Relaxed structures from a DFT study of interstitial Al at the C core of the basal 90° Shockley partial in SiC (P63mc)

They can include metastable forms and reference structures, such as a clean host or a free molecule. Learned potentials proposed many of the starting structures, and made any amorphous part.

The defect in the dipole's cell (AlC448Si448, charge -1), relaxed in r2SCAN:
897
Lattice="19.5527 -20.1928 -1.5565 17.7566 20.1928 1.5522 0 0 12.3107" pbc="T T T"
C 8.899 -5.477 -0.051
C 17.561 -17.967 -0.019
Si 19.351 -17.343 -0.015
C 19.443 -15.449 -0.014
Si 15.932 -14.798 -0.014
Si 21.232 -14.821 -0.014
C 15.967 -12.909 -0.012
C 21.278 -12.917 -0.013
Si 14.204 -12.279 -0.012
Si 19.509 -12.288 -0.013
Si 24.846 -12.307 -0.016
C 14.208 -10.409 -0.013
C 19.522 -10.397 -0.011
C 24.864 -10.395 -0.012
Si 12.433 -9.797 -0.015
Si 17.745 -9.769 -0.011
Si 23.084 -9.754 -0.011
Si 28.431 -9.767 -0.012
C 12.425 -7.929 -0.021
C 17.73 -7.878 -0.009
C 23.08 -7.843 -0.008
C 28.443 -7.835 -0.007
Si 8.889 -7.332 -0.028
Si 14.187 -7.299 -0.014
Si 19.497 -7.243 -0.008
Si 24.862 -7.199 -0.007
Si 30.235 -7.212 -0.016
C 14.161 -5.43 -0.014
C 19.452 -5.354 -0.006
C 24.836 -5.286 -0.002
C 30.261 -5.293 -0.021
Si 10.67 -4.895 -0.016
Si 5.413 -4.784 -0.025
Si 15.902 -4.762 -0.008
Si 21.214 -4.707 -0.008
Si 32.081 -4.694 -0.014
Si 26.623 -4.62 0.032
C 10.703 -3.072 -0.007
C 5.484 -2.9 -0.027
C 15.826 -2.875 -0.004
C 21.105 -2.812 -0.01
C 32.159 -2.788 -0.02
Si 14.049 -2.282 -0.003
Si 3.767 -2.226 -0.015
Si 19.288 -2.201 -0.004
Si 24.651 -2.115 0.013
Si 30.372 -2.111 -0.031
C 13.909 -0.394 -0.006
C 3.905 -0.329 -0.012
C 19.082 -0.315 -0.001
C 35.986 -0.306 -0.015
Si 12.136 0.169 0.027
C 26.569 -2.685 0.091
Si 27.169 0.539 0.37
Al 9.772 0.051 1.082
C 8.11 -2.911 1.388
Si 25.082 0.538 1.405
C 8.819 2.078 1.426
C 20.203 -17.978 1.529
Si 22.012 -17.357 1.533
C 22.103 -15.46 1.528
C 16.797 -15.435 1.524
Si 18.576 -14.809 1.524
Si 23.904 -14.84 1.528
C 13.323 -12.885 1.527
C 18.619 -12.913 1.525
C 23.944 -12.928 1.526
Si 16.854 -12.285 1.525
Si 22.173 -12.291 1.526
C 11.55 -10.412 1.526
C 16.863 -10.403 1.527
C 22.189 -10.39 1.528
C 27.538 -10.409 1.527
Si 9.775 -9.801 1.524
Si 15.088 -9.784 1.528
Si 20.409 -9.762 1.529
Si 25.76 -9.754 1.528
C 9.773 -7.937 1.512
C 15.075 -7.905 1.528
C 20.397 -7.862 1.531
C 25.765 -7.831 1.531
Si 11.546 -7.337 1.524
Si 16.834 -7.264 1.531
Si 22.172 -7.225 1.531
Si 27.551 -7.191 1.536
C 11.543 -5.488 1.525
C 6.276 -5.417 1.511
C 16.793 -5.381 1.534
C 22.129 -5.331 1.533
C 27.56 -5.27 1.547
Si 8.048 -4.804 1.466
Si 13.285 -4.82 1.53
Si 18.544 -4.731 1.534
Si 23.9 -4.676 1.535
Si 29.386 -4.66 1.532
C 13.259 -2.953 1.537
C 2.881 -2.858 1.53
C 18.441 -2.839 1.537
C 23.787 -2.781 1.537
C 29.454 -2.762 1.532
Si 11.507 -2.373 1.529
Si 6.381 -2.261 1.495
Si 16.641 -2.227 1.545
Si 21.953 -2.175 1.535
Si 33.111 -2.177 1.523
C 11.494 -0.536 1.548
C 6.356 -0.383 1.536
C 1.301 -0.314 1.541
C 21.707 -0.292 1.532
C 33.346 -0.284 1.496
Si 3.097 0.31 1.545
Si 19.909 0.327 1.543
Si 35.144 0.334 1.518
Si 29.919 0.393 1.522
C 3.297 2.2 1.534
C 19.73 2.22 1.544
Si 10.711 2.695 1.536
Si 5.103 2.84 1.541
Si 21.471 2.868 1.541
Si 31.849 2.892 1.541
C 10.647 4.61 1.541
C 5.22 4.729 1.53
C 16.064 4.702 1.545
C 21.396 4.753 1.546
C 31.914 4.777 1.541
Si 7.036 5.305 1.528
Si 12.445 5.28 1.548
Si 17.834 5.351 1.544
Si 28.422 5.46 1.547
C 7.068 7.232 1.535
C 12.43 7.202 1.545
C 17.796 7.248 1.544
C 23.118 7.289 1.547
C 28.423 7.323 1.542
Si 10.644 7.839 1.544
Si 16.008 7.862 1.545
Si 21.342 7.894 1.545
Si 26.649 7.922 1.548
C 10.655 9.762 1.544
C 16.006 9.759 1.544
C 21.331 9.773 1.543
C 26.644 9.782 1.539
Si 14.227 10.393 1.545
Si 19.56 10.401 1.543
Si 24.87 10.397 1.54
C 14.251 12.302 1.546
C 19.576 12.292 1.542
C 24.872 12.266 1.535
Si 16.04 12.926 1.545
Si 21.352 12.912 1.538
C 16.094 14.821 1.545
C 21.393 14.794 1.537
Si 17.891 15.451 1.543
C 17.995 17.347 1.545
Si 16.246 17.992 1.545
Si 27.663 -2.095 1.607
C 16.43 -0.342 1.562
Si 14.605 0.258 1.592
C 14.383 2.155 1.557
C 30.075 2.287 1.556
C 24.909 2.389 1.551
Si 16.152 2.809 1.55
Si 26.659 2.994 1.601
C 26.661 4.85 1.573
Si 23.146 5.41 1.551
C 28.151 -0.24 1.737
Si 7.798 0.517 2.13
C 9.026 -0.556 2.83
Si 8.892 -7.32 3.042
C 8.9 -5.458 3.018
Si 8.96 -2.343 2.954
Si 24.692 -2.119 3.045
C 30.811 -0.252 3.013
C 24.419 -0.236 3.001
Si 32.552 0.358 3.048
C 17.555 -17.966 3.062
Si 19.345 -17.339 3.065
C 19.438 -15.446 3.064
Si 15.942 -14.784 3.064
Si 21.228 -14.818 3.065
C 15.974 -12.901 3.065
C 21.275 -12.915 3.065
Si 14.206 -12.281 3.067
Si 19.507 -12.287 3.065
Si 24.846 -12.304 3.065
C 14.21 -10.411 3.067
C 19.52 -10.396 3.067
C 24.864 -10.392 3.067
Si 12.436 -9.801 3.065
Si 17.744 -9.77 3.068
Si 23.084 -9.753 3.067
Si 28.432 -9.764 3.068
C 12.43 -7.937 3.062
C 17.728 -7.879 3.07
C 23.08 -7.842 3.069
C 28.443 -7.833 3.076
Si 14.187 -7.298 3.068
Si 19.496 -7.244 3.07
Si 24.862 -7.199 3.07
Si 30.235 -7.211 3.076
C 14.16 -5.428 3.074
C 19.449 -5.355 3.073
C 24.838 -5.289 3.07
C 30.263 -5.293 3.083
Si 10.666 -4.861 3.055
Si 5.427 -4.773 3.054
Si 15.896 -4.757 3.075
Si 21.211 -4.709 3.072
Si 32.087 -4.702 3.072
Si 26.627 -4.622 3.076
C 10.681 -3.011 3.063
C 5.514 -2.885 3.05
C 15.81 -2.866 3.085
C 21.098 -2.817 3.073
C 32.178 -2.806 3.075
C 26.577 -2.689 3.079
Si 14.021 -2.265 3.094
Si 3.78 -2.228 3.073
Si 19.283 -2.202 3.077
Si 30.41 -2.115 3.068
C 3.894 -0.337 3.112
C 19.068 -0.318 3.076
C 35.977 -0.304 3.07
Si 0.475 0.323 3.087
Si 17.269 0.304 3.092
Si 22.564 0.362 3.05
C 11.633 2.077 3.1
C 5.911 2.234 3.087
C 17.075 2.198 3.086
C 22.357 2.249 3.082
C 32.698 2.253 3.073
C 27.521 2.378 3.147
Si 7.833 2.691 3.071
Si 13.438 2.75 3.095
Si 18.827 2.842 3.081
Si 24.07 2.934 3.101
Si 34.472 2.869 3.072
Si 29.27 2.999 3.091
C 7.92 4.65 3.061
C 13.365 4.657 3.086
C 18.741 4.73 3.082
C 24.029 4.806 3.101
C 29.294 4.851 3.081
Si 9.731 5.258 3.083
Si 15.147 5.32 3.084
Si 20.499 5.377 3.083
Si 31.064 5.435 3.08
Si 25.78 5.45 3.107
C 9.75 7.197 3.081
C 15.116 7.228 3.083
C 20.463 7.267 3.083
C 25.768 7.316 3.091
Si 13.325 7.846 3.083
Si 7.971 7.859 3.078
Si 18.681 7.879 3.082
Si 23.994 7.913 3.085
Si 29.308 7.919 3.082
C 13.329 9.757 3.083
C 18.673 9.768 3.081
C 23.986 9.78 3.079
Si 11.55 10.41 3.083
Si 16.898 10.397 3.082
Si 22.216 10.406 3.079
C 11.568 12.337 3.086
C 16.921 12.296 3.083
C 22.227 12.289 3.077
Si 13.366 12.945 3.083
Si 18.703 12.923 3.081
Si 24.003 12.9 3.071
C 13.411 14.846 3.083
C 18.755 14.812 3.081
Si 20.542 15.441 3.078
Si 15.22 15.464 3.083
C 15.321 17.362 3.083
Si 18.899 17.983 3.086
C 13.761 -0.386 3.163
Si 11.837 0.163 3.197
Si 5.658 0.316 3.16
Si 27.871 0.565 3.44
Si 8.447 0.248 4.378
C 8.103 -2.985 4.506
Si 29.962 0.539 4.469
C 20.197 -17.974 4.606
Si 22.001 -17.351 4.614
C 22.098 -15.453 4.606
C 16.793 -15.436 4.602
Si 18.572 -14.808 4.603
Si 23.9 -14.828 4.608
C 13.319 -12.892 4.606
C 18.617 -12.912 4.604
C 23.941 -12.92 4.606
Si 16.853 -12.284 4.605
Si 22.17 -12.287 4.604
C 11.551 -10.412 4.604
C 16.862 -10.402 4.607
C 22.188 -10.388 4.606
C 27.538 -10.407 4.605
Si 9.775 -9.803 4.598
Si 15.088 -9.782 4.607
Si 20.409 -9.759 4.606
Si 25.76 -9.751 4.605
C 9.772 -7.94 4.583
C 15.074 -7.902 4.609
C 20.399 -7.86 4.608
C 25.763 -7.828 4.609
Si 11.542 -7.334 4.596
Si 16.834 -7.262 4.609
Si 22.175 -7.222 4.608
Si 27.547 -7.181 4.614
C 11.533 -5.482 4.597
C 6.273 -5.436 4.587
C 16.791 -5.379 4.614
C 22.136 -5.325 4.61
C 27.538 -5.246 4.626
Si 8.046 -4.842 4.56
Si 13.271 -4.812 4.611
Si 18.542 -4.73 4.613
Si 23.912 -4.668 4.608
Si 29.341 -4.609 4.608
C 2.888 -2.859 4.612
C 13.223 -2.934 4.627
C 18.437 -2.838 4.617
C 23.821 -2.765 4.599
C 29.337 -2.634 4.603
Si 11.452 -2.391 4.645
Si 6.415 -2.261 4.587
Si 16.639 -2.223 4.624
Si 21.965 -2.172 4.604
Si 33.122 -2.178 4.605
C 6.614 -0.373 4.644
C 1.322 -0.314 4.639
C 16.441 -0.337 4.634
C 21.708 -0.292 4.581
C 33.346 -0.285 4.603
Si 19.908 0.328 4.604
Si 35.141 0.336 4.613
Si 25.123 0.388 4.6
C 8.811 2.128 4.582
C 3.312 2.199 4.646
C 14.399 2.167 4.63
C 19.725 2.221 4.618
C 24.957 2.287 4.633
C 30.132 2.39 4.619
Si 10.671 2.683 4.627
Si 5.128 2.831 4.647
Si 16.16 2.817 4.624
Si 21.464 2.868 4.618
Si 31.882 2.935 4.614
C 10.654 4.619 4.62
C 5.229 4.725 4.637
C 16.07 4.708 4.622
C 21.394 4.755 4.621
C 26.659 4.836 4.648
C 31.933 4.807 4.616
Si 7.044 5.309 4.611
Si 12.444 5.286 4.621
Si 17.837 5.354 4.621
Si 23.139 5.423 4.627
Si 28.422 5.449 4.63
C 7.069 7.236 4.617
C 12.433 7.208 4.622
C 17.798 7.251 4.621
C 23.115 7.298 4.623
C 28.423 7.316 4.623
Si 10.647 7.844 4.618
Si 16.01 7.864 4.62
Si 21.34 7.899 4.621
Si 26.65 7.92 4.626
C 10.656 9.767 4.621
C 16.006 9.761 4.62
C 21.33 9.777 4.618
C 26.645 9.78 4.616
Si 14.228 10.397 4.621
Si 19.56 10.404 4.619
Si 24.872 10.4 4.615
C 14.251 12.306 4.622
C 19.578 12.295 4.619
C 24.875 12.271 4.608
Si 16.041 12.928 4.621
Si 21.356 12.917 4.616
C 16.094 14.822 4.622
C 21.401 14.801 4.614
Si 17.891 15.452 4.621
C 17.995 17.35 4.626
Si 16.244 17.993 4.624
Si 27.384 -2.065 4.673
Si 3.131 0.309 4.669
Si 14.627 0.272 4.653
Si 26.665 2.976 4.675
C 26.896 -0.233 4.799
C 11.064 -0.567 4.883
C 9.514 -0.545 5.645
Si 9.001 -2.373 6.003
C 17.555 -17.965 6.136
Si 19.342 -17.337 6.139
C 19.437 -15.444 6.141
Si 15.931 -14.797 6.142
Si 21.225 -14.814 6.141
C 15.966 -12.908 6.143
C 21.273 -12.913 6.142
Si 14.203 -12.279 6.143
Si 19.505 -12.286 6.143
Si 24.846 -12.3 6.141
C 14.207 -10.409 6.144
C 19.52 -10.395 6.144
C 24.864 -10.39 6.144
Si 12.433 -9.796 6.144
Si 17.744 -9.768 6.145
Si 23.084 -9.752 6.144
Si 28.433 -9.763 6.144
C 12.423 -7.928 6.143
C 17.73 -7.877 6.147
C 23.08 -7.842 6.147
C 28.443 -7.833 6.149
Si 8.891 -7.346 6.121
Si 14.182 -7.291 6.147
Si 19.498 -7.242 6.147
Si 24.862 -7.197 6.148
Si 30.235 -7.211 6.14
C 8.902 -5.502 6.097
C 19.452 -5.354 6.15
C 30.261 -5.293 6.134
Si 10.662 -4.896 6.144
Si 5.421 -4.793 6.126
Si 21.214 -4.707 6.148
Si 32.08 -4.694 6.142
C 5.506 -2.909 6.117
C 21.105 -2.811 6.146
C 32.157 -2.788 6.135
Si 30.371 -2.111 6.124
C 24.242 -0.261 6.104
C 35.988 -0.305 6.146
C 30.63 -0.218 6.076
Si 22.5 0.353 6.13
Si 32.482 0.369 6.12
Si 7.95 2.742 6.128
C 7.944 4.662 6.149
Si 24 12.889 6.147
C 14.151 -5.417 6.154
C 24.836 -5.285 6.153
Si 15.893 -4.755 6.153
Si 26.624 -4.62 6.187
C 10.676 -3.071 6.164
C 15.803 -2.865 6.163
C 26.569 -2.685 6.246
Si 14.017 -2.263 6.168
Si 3.799 -2.228 6.15
Si 19.288 -2.199 6.152
Si 24.652 -2.115 6.168
C 13.818 -0.376 6.196
C 4.044 -0.335 6.205
C 19.082 -0.313 6.155
Si 0.472 0.326 6.162
Si 5.933 0.26 6.241
Si 17.268 0.308 6.169
C 11.695 2.111 6.16
C 6.075 2.163 6.178
C 17.075 2.201 6.165
C 22.348 2.249 6.152
C 32.684 2.254 6.151
C 27.51 2.356 6.226
Si 13.467 2.783 6.162
Si 18.829 2.841 6.16
Si 24.065 2.938 6.154
Si 29.262 2.947 6.174
Si 34.465 2.867 6.153
C 13.381 4.681 6.161
C 18.742 4.73 6.16
C 24.026 4.808 6.158
C 29.288 4.82 6.167
Si 9.751 5.278 6.155
Si 15.156 5.331 6.16
Si 20.5 5.377 6.161
Si 25.78 5.448 6.18
Si 31.058 5.423 6.158
C 9.754 7.209 6.159
C 15.122 7.235 6.16
C 20.464 7.267 6.16
C 25.768 7.315 6.167
Si 7.972 7.865 6.155
Si 13.331 7.852 6.159
Si 18.682 7.88 6.159
Si 23.994 7.912 6.162
Si 29.308 7.92 6.159
C 13.332 9.759 6.16
C 18.673 9.768 6.158
C 23.986 9.779 6.155
Si 11.553 10.407 6.161
Si 16.898 10.397 6.159
Si 22.215 10.403 6.156
C 11.574 12.327 6.164
C 16.92 12.296 6.16
C 22.225 12.284 6.153
Si 13.369 12.942 6.163
Si 18.703 12.923 6.158
C 13.417 14.843 6.165
C 18.756 14.812 6.158
Si 20.544 15.44 6.157
Si 15.223 15.462 6.162
C 15.327 17.361 6.164
Si 18.906 17.983 6.168
Si 12.015 0.212 6.25
Si 27.169 0.539 6.525
Si 9.441 0.202 7.414
C 8.083 -3.025 7.533
Si 8.041 -4.87 7.617
C 33.34 -0.284 7.65
Si 25.082 0.538 7.56
C 8.966 2.1 7.606
C 20.2 -17.975 7.674
Si 22.008 -17.349 7.674
C 22.098 -15.453 7.677
C 16.794 -15.434 7.68
Si 18.572 -14.806 7.679
Si 23.9 -14.836 7.672
C 13.323 -12.886 7.683
C 18.617 -12.911 7.681
C 23.942 -12.926 7.677
Si 16.853 -12.284 7.681
Si 22.17 -12.289 7.68
C 11.55 -10.414 7.683
C 16.861 -10.402 7.682
C 22.189 -10.389 7.683
C 27.539 -10.407 7.682
Si 9.775 -9.804 7.68
Si 15.087 -9.783 7.683
Si 20.409 -9.761 7.684
Si 25.761 -9.752 7.683
C 9.771 -7.942 7.668
C 15.075 -7.903 7.683
C 20.398 -7.862 7.685
C 25.765 -7.83 7.687
Si 11.54 -7.33 7.685
Si 16.834 -7.262 7.685
Si 22.173 -7.225 7.686
Si 27.552 -7.19 7.692
C 11.526 -5.474 7.692
C 6.263 -5.447 7.667
C 16.792 -5.379 7.689
C 22.13 -5.331 7.688
C 27.56 -5.269 7.703
Si 13.259 -4.796 7.69
Si 18.544 -4.729 7.688
Si 23.901 -4.676 7.69
Si 29.386 -4.659 7.688
C 2.888 -2.864 7.681
C 13.194 -2.908 7.706
C 18.439 -2.837 7.691
C 23.789 -2.781 7.691
C 29.453 -2.762 7.687
Si 6.384 -2.346 7.67
Si 11.42 -2.319 7.696
Si 16.639 -2.221 7.698
Si 21.955 -2.174 7.689
Si 33.109 -2.177 7.677
C 1.326 -0.313 7.692
C 16.428 -0.335 7.714
C 21.711 -0.291 7.686
Si 3.139 0.31 7.701
Si 14.606 0.277 7.74
Si 19.915 0.329 7.695
Si 35.136 0.336 7.67
Si 29.918 0.393 7.678
C 3.327 2.204 7.698
C 14.393 2.172 7.713
C 19.731 2.222 7.698
C 30.074 2.287 7.712
C 24.909 2.39 7.707
Si 10.754 2.749 7.689
Si 5.161 2.808 7.694
Si 16.16 2.818 7.705
Si 21.472 2.869 7.696
Si 31.847 2.892 7.696
C 5.23 4.711 7.695
C 10.685 4.656 7.697
C 16.069 4.71 7.701
C 21.397 4.754 7.701
C 26.661 4.85 7.728
C 31.913 4.777 7.696
Si 7.042 5.317 7.676
Si 12.466 5.307 7.701
Si 17.838 5.355 7.699
Si 23.146 5.41 7.706
Si 28.422 5.459 7.702
C 7.068 7.239 7.692
C 12.441 7.221 7.7
C 17.798 7.251 7.699
C 23.119 7.289 7.701
C 28.423 7.322 7.698
Si 10.65 7.847 7.699
Si 16.011 7.866 7.7
Si 21.342 7.894 7.698
Si 26.65 7.921 7.703
C 10.656 9.768 7.701
C 16.007 9.762 7.699
C 21.331 9.772 7.695
C 26.645 9.781 7.693
Si 14.228 10.396 7.7
Si 19.56 10.401 7.697
Si 24.869 10.394 7.693
C 14.252 12.304 7.702
C 19.576 12.291 7.696
C 24.871 12.261 7.687
Si 16.041 12.927 7.7
Si 21.353 12.91 7.693
C 16.095 14.821 7.7
C 21.398 14.79 7.691
Si 17.892 15.45 7.699
C 17.997 17.346 7.702
Si 16.248 17.992 7.701
Si 27.663 -2.095 7.762
C 11.201 -0.43 7.786
Si 26.659 2.994 7.756
C 6.748 -0.509 7.887
C 28.151 -0.24 7.892
C 8.271 -0.523 8.64
Si 8.818 -2.35 9.079
Si 7.927 2.719 9.14
C 17.554 -17.966 9.214
Si 19.343 -17.339 9.214
C 19.437 -15.446 9.217
Si 15.942 -14.784 9.22
Si 21.226 -14.817 9.217
C 15.973 -12.901 9.221
C 21.274 -12.915 9.219
Si 14.206 -12.281 9.223
Si 19.506 -12.287 9.221
Si 24.847 -12.305 9.215
C 14.208 -10.411 9.222
C 19.521 -10.396 9.222
C 24.866 -10.394 9.221
Si 12.435 -9.799 9.22
Si 17.744 -9.77 9.222
Si 23.084 -9.754 9.222
Si 28.432 -9.765 9.224
C 12.428 -7.935 9.217
C 17.73 -7.88 9.223
C 23.081 -7.843 9.224
C 28.443 -7.834 9.231
Si 8.889 -7.335 9.203
Si 14.185 -7.294 9.219
Si 19.497 -7.244 9.224
Si 24.863 -7.2 9.225
Si 30.235 -7.212 9.232
C 8.887 -5.48 9.181
C 14.156 -5.421 9.22
C 19.451 -5.356 9.226
C 24.839 -5.289 9.226
C 30.263 -5.293 9.239
Si 5.415 -4.805 9.214
Si 10.63 -4.837 9.209
Si 15.895 -4.755 9.227
Si 21.213 -4.709 9.226
Si 32.087 -4.702 9.228
Si 26.627 -4.622 9.232
C 5.496 -2.928 9.217
C 10.589 -2.95 9.22
C 15.805 -2.863 9.233
C 21.101 -2.817 9.226
C 32.177 -2.807 9.23
C 26.577 -2.689 9.234
Si 14.017 -2.259 9.242
Si 3.782 -2.239 9.22
Si 19.289 -2.201 9.228
Si 24.692 -2.119 9.2
Si 30.409 -2.115 9.223
C 3.953 -0.34 9.243
C 19.078 -0.317 9.225
C 30.809 -0.252 9.168
C 35.97 -0.303 9.215
C 24.419 -0.235 9.156
Si 0.465 0.325 9.224
Si 17.284 0.308 9.236
Si 22.565 0.362 9.205
Si 32.55 0.358 9.203
C 6.043 2.144 9.216
C 17.081 2.202 9.24
C 22.357 2.249 9.237
C 32.695 2.253 9.229
Si 18.831 2.845 9.236
Si 34.468 2.87 9.227
Si 29.27 2.998 9.247
C 7.939 4.646 9.194
C 13.376 4.674 9.242
C 18.743 4.732 9.238
C 29.294 4.85 9.237
Si 9.749 5.269 9.229
Si 15.155 5.329 9.241
Si 20.501 5.378 9.238
Si 31.064 5.434 9.235
C 9.752 7.203 9.237
C 15.12 7.234 9.239
C 20.464 7.267 9.238
C 25.769 7.316 9.246
Si 7.972 7.863 9.232
Si 13.329 7.851 9.241
Si 18.682 7.88 9.237
Si 23.994 7.911 9.24
Si 29.308 7.917 9.238
C 13.33 9.76 9.241
C 18.673 9.767 9.236
C 23.985 9.777 9.234
Si 11.551 10.411 9.24
Si 16.898 10.397 9.238
Si 22.213 10.399 9.235
C 11.568 12.337 9.242
C 16.92 12.295 9.238
C 22.221 12.278 9.232
Si 13.366 12.945 9.239
Si 18.702 12.92 9.236
Si 23.996 12.88 9.226
C 13.41 14.846 9.238
C 18.755 14.809 9.235
Si 20.543 15.435 9.231
Si 15.22 15.463 9.238
C 15.318 17.361 9.236
Si 18.907 17.982 9.238
C 13.761 -0.376 9.293
Si 5.76 0.249 9.272
C 11.671 2.107 9.26
C 27.52 2.378 9.302
Si 13.458 2.773 9.254
Si 24.07 2.934 9.257
C 24.029 4.806 9.256
Si 25.781 5.45 9.262
Si 11.888 0.202 9.352
Si 27.871 0.565 9.597
Si 8.343 0.207 10.456
Si 29.962 0.539 10.626
C 20.198 -17.977 10.75
Si 22.001 -17.355 10.748
Si 23.901 -14.831 10.747
C 9.771 -7.937 10.745
Si 11.54 -7.328 10.746
C 11.528 -5.469 10.738
Si 8.026 -4.859 10.715
C 8.055 -3.006 10.661
C 21.709 -0.292 10.736
C 8.766 2.08 10.678
Si 7.043 5.301 10.748
C 22.1 -15.457 10.753
C 16.795 -15.437 10.758
Si 18.574 -14.81 10.759
C 13.319 -12.892 10.761
C 18.619 -12.914 10.76
C 23.942 -12.924 10.752
Si 16.854 -12.285 10.761
Si 22.171 -12.289 10.757
C 11.55 -10.413 10.759
C 16.863 -10.403 10.762
C 22.189 -10.39 10.761
C 27.537 -10.413 10.759
Si 9.774 -9.801 10.757
Si 15.089 -9.783 10.759
Si 20.41 -9.76 10.761
Si 25.76 -9.754 10.761
C 15.076 -7.903 10.758
C 20.399 -7.861 10.763
C 25.764 -7.83 10.765
Si 16.835 -7.264 10.761
Si 22.176 -7.223 10.764
Si 27.547 -7.182 10.77
C 6.26 -5.451 10.751
C 16.794 -5.382 10.762
C 22.136 -5.325 10.765
C 27.538 -5.246 10.782
Si 13.274 -4.817 10.759
Si 18.545 -4.731 10.765
Si 23.912 -4.669 10.763
Si 29.341 -4.609 10.764
C 2.876 -2.864 10.756
C 13.23 -2.944 10.766
C 18.444 -2.839 10.766
C 23.822 -2.766 10.755
C 29.337 -2.634 10.759
Si 11.466 -2.391 10.774
Si 6.375 -2.284 10.758
Si 16.65 -2.225 10.769
Si 21.965 -2.172 10.759
Si 33.121 -2.178 10.76
Si 27.384 -2.065 10.829
C 6.567 -0.386 10.829
C 1.298 -0.314 10.761
C 16.466 -0.338 10.769
C 33.345 -0.286 10.757
Si 3.093 0.311 10.765
Si 14.669 0.275 10.778
Si 19.909 0.327 10.758
Si 35.14 0.335 10.763
Si 25.122 0.388 10.756
C 3.32 2.203 10.764
C 14.408 2.168 10.785
C 19.726 2.22 10.774
C 24.956 2.287 10.788
C 30.132 2.389 10.775
Si 10.67 2.659 10.77
Si 5.152 2.813 10.756
Si 16.167 2.82 10.781
Si 21.465 2.868 10.774
Si 31.881 2.935 10.77
Si 26.665 2.976 10.83
C 10.644 4.602 10.776
C 5.228 4.711 10.761
C 16.072 4.71 10.779
C 21.394 4.755 10.777
C 26.659 4.836 10.804
C 31.933 4.806 10.772
Si 12.442 5.279 10.778
Si 17.839 5.355 10.778
Si 23.14 5.422 10.783
Si 28.422 5.448 10.786
C 7.07 7.228 10.765
C 12.43 7.203 10.777
C 17.799 7.251 10.777
C 23.115 7.297 10.78
C 28.423 7.315 10.778
Si 10.646 7.842 10.777
Si 16.01 7.864 10.778
Si 21.339 7.896 10.777
Si 26.65 7.92 10.782
C 10.655 9.765 10.778
C 16.006 9.76 10.777
C 21.329 9.773 10.774
C 26.645 9.779 10.773
Si 14.227 10.396 10.779
Si 19.558 10.4 10.775
Si 24.87 10.394 10.772
C 14.251 12.305 10.778
C 19.573 12.29 10.775
C 24.871 12.262 10.766
Si 16.04 12.927 10.777
Si 21.35 12.906 10.771
C 16.093 14.821 10.776
C 21.392 14.785 10.77
Si 17.89 15.45 10.774
C 17.992 17.347 10.773
Si 16.242 17.993 10.774
C 11.131 -0.567 10.945
C 26.896 -0.233 10.955
C 9.59 -0.611 11.517
Si 9.029 -2.375 12.099
C 30.632 -0.219 12.232
Si 7.878 2.733 12.234
C 24.24 -0.261 12.26
Si 0.468 0.323 12.307
Si 5.694 0.298 12.302
Si 17.269 0.304 12.324
Si 22.498 0.352 12.286
Si 32.485 0.368 12.276
C 11.675 2.067 12.314
C 6.005 2.178 12.311
C 17.075 2.197 12.322
C 22.348 2.248 12.308
C 32.686 2.254 12.307
Si 13.459 2.768 12.32
Si 18.828 2.839 12.317
Si 24.065 2.938 12.31
Si 29.262 2.947 12.33
Si 34.467 2.865 12.308
C 7.926 4.647 12.288
C 13.37 4.666 12.318
C 18.741 4.728 12.317
C 24.026 4.807 12.314
C 29.288 4.82 12.323
Si 9.735 5.257 12.307
Si 15.151 5.324 12.317
Si 20.5 5.376 12.317
Si 25.78 5.447 12.336
Si 31.058 5.423 12.314
C 9.75 7.194 12.314
C 15.118 7.229 12.316
C 20.463 7.266 12.317
C 25.768 7.314 12.323
Si 13.325 7.843 12.316
Si 7.97 7.856 12.31
Si 18.681 7.879 12.317
Si 23.994 7.911 12.319
Si 29.308 7.92 12.314
C 13.331 9.753 12.317
C 18.673 9.766 12.315
C 23.985 9.778 12.313
Si 11.553 10.405 12.317
Si 16.898 10.396 12.316
Si 22.213 10.399 12.313
C 11.574 12.325 12.319
C 16.919 12.295 12.316
C 22.22 12.278 12.31
Si 13.369 12.942 12.319
Si 18.701 12.92 12.314
Si 23.995 12.879 12.306
C 13.416 14.842 12.32
C 18.752 14.81 12.313
Si 20.538 15.436 12.309
Si 15.223 15.462 12.317
C 15.327 17.361 12.317
Si 18.896 17.982 12.312
C 27.51 2.356 12.382
